First-principles data

Within PBEsol, a tungsten dopant on a niobium site (site 3 of 3) in TaNbCN [Pm] (substituted fraction x = 1/6) is found to have a substitution energy of 1.95 eV.